Within r²SCAN, monoclinic Ag<sub>2</sub>ZrSeS<sub>2</sub> (space group C2/m) is found to have an electron DOS effective mass of 3.2 mₑ, an effective density of states at the conduction band edge at room temperature of 1.4e+20 cm⁻³, an energy separation between the two lowest conduction bands of 0.21 eV, a hole mass of 0.80 mₑ, a valence band DOS mass of 1.6 mₑ and an effective valence band density of states (300 K) of 4.9e+19 cm⁻³.
hexagonal Ba<sub>4</sub>Sr<sub>5</sub> (space group P6<sub>3</sub>/mcm) was studied in r²SCAN, where its barium 5p occupation number per atom equals 6.0 and its occupied Ba 5p band center relative to the Fermi level equals -14.71 eV.
Within r2SCAN+U+rVV10, triclinic MgCo<sub>5</sub>MnO<sub>12</sub> (space group P1) is found to have an average Bader charge of Mg of 1.77 e, an average Bader charge of Co of 1.60 e, an average Bader charge of Mn of 2.00 e and an average Bader charge of O of -0.98 e.
Within r²SCAN, rhombohedral Ba<sub>8</sub>RhAu<sub>4</sub> (space group R-3m) is found to have a mean atomic volume of 43.5 Å³ per atom.